First-principles data

formula  symmetry  case  method  remark  substitution energy [eV]
MgNi4Zn  F-43m  Ga atom occupying a Zn lattice site (Ga_Zn), on 1 of 4 sublattice sites  LDA  doubtful: it includes the strain energy of another functional's geometry  -0.25
Zr2TiMoC4  P-1  Ge substituting for C (next to 2 Mo, 1 Ti and 3 Zr), 1 in 16  r²SCAN  -  2.51
enargite-type Cu3SbS4  -  Bi atom occupying a Sb lattice site (Bi_Sb), on 1 of 4 sublattice sites  HSE  doubtful: it includes the strain energy of another functional's geometry  1.42
hexagonal yttrium disilicide  -  Zn atom occupying a Si lattice site (Zn_Si), on 1 of 16 sublattice sites  PET-OMat-S (machine-learned potential)  -  -0.64
Rh3P2  C222  S atom occupying a P lattice site (S_P), on 1 of 12 sublattice sites  PET-MAD-S 1.6 (machine-learned potential)  -  0.95
Ga5PAs3Sb  R3m  Si substituting for As (site 1 of 3), 1 in 12  HSE  doubtful: it includes the strain energy of another functional's geometry  1.30
vanadia  C2/m  Cl atom occupying an O lattice site (Cl_O) (3-fold site), on 1 of 20 sublattice sites  GGA-PBEsol  -  2.26
Ti4Mo3Al9  P4/mmm  vanadium atom occupying a Ti lattice site (site 2 of 3), on 1 of 8 sublattice sites  r2SCAN-L  doubtful: it includes the strain energy of another functional's geometry  0.42